orthorhombic SiP2 [Pbam], interstitial H by HSE06 -> (+1/-1) transition level above the valence band 1.40 eV, (+1/-1) transition level below the conduction band 0.47 eV